{"compound": "ordered Ba0.5Sr0.5AuBi", "space_group": "P-3m1", "system": "(10-12) slab", "method": "r2SCAN+rVV10", "work function Φ [eV]": 3.39}
{"compound": "Ag2ZnSnTe4", "space_group": "I-4", "method": "r2SCAN", "net magnetization [Bohr magnetons per atom]": 0.00}
{"compound": "AgZn2BO4", "space_group": "I-4", "method": "r2SCAN", "shear modulus [GPa]": 44, "elastic modulus [GPa]": 123}
{"compound": "CuPtSbS2", "space_group": "Cmc21", "system": "(130) slab", "method": "r2SCAN", "work function Φ [eV]": 5.10}
{"compound": "chalcopyrite lithium aluminum telluride", "method": "r2SCAN", "calculated density [g cm⁻³]": 3.97, "energy relative to competing phases [meV atom⁻¹]": -57, "cohesion energy [eV atom⁻¹]": 3.28}
{"compound": "SrNi3B", "space_group": "Imma", "system": "(011) slab", "method": "r2SCAN", "remark": "on (011), next to Ni and Sr", "final-state energy for H2S dissociation onto adjacent sites (r2SCAN) [eV]": -3.04}
{"compound": "ScSe3", "space_group": "Cmcm", "method": "vdW-DF-cx", "net magnetization [Bohr magnetons per atom]": 0.00}
{"compound": "Sc6Hf30N24F", "space_group": "P1", "system": "no spin", "method": "r2SCAN", "atomic volume [Å^3/atom]": 13.7}